Simulation summary

compound & system & method & remark & result \\
\hline
an extra Ti atom in amorphous Ru70Ta30 & relaxed from the largest voids, mean over sites & r²SCAN & not checked against measurements; a learned potential made the glass & solution energy (against bulk Ti) -0.83 eV \\
interstitial Ba in a-SiCN:H with 39 at.% H & charge +1, Fermi level at mid-gap, mean over cells' lowest sites & r²SCAN & not checked against measurements; the glass is a bond-switching model; charge or spin leaves the guest in some cells; the glass settled further in some cells & solution energy (against bulk Ba) -0.18 eV; solution energy (against a free Ba atom) -2.20 eV \\
OSG network (SiCOH) of composition Si$_{32}$C$_{16}$O$_{48}$H$_{32}$ whose bridging units are 25% CH$_{2}$ & one Cl2 molecule, at one cell's lowest site, centred 3.25 Å from the nearest atom of the undisturbed glass, closest contact Cl to O 2.90 Å & r²SCAN+rVV10 & not checked against measurements; the glass is a bond-switching model; for the intact gas, which may also react with the glass & solution energy (from the free gas, negative if bound) -0.62 eV; zero-point correction to the solution energy 0.02 eV \\
low-k organosilicate glass (SiCOH) with a 2:3 CH3:Si ratio (Si$_{27}$C$_{18}$O$_{45}$H$_{54}$ supercell) & one H2 molecule, at one cell's lowest site, centred 2.87 Å from the nearest atom of the undisturbed glass, closest contact H to H 2.73 Å & r²SCAN+rVV10 & not checked against measurements; the glass is a bond-switching model & solution energy (from the free gas, negative if bound) -0.11 eV; zero-point correction to the solution energy 0.05 eV \\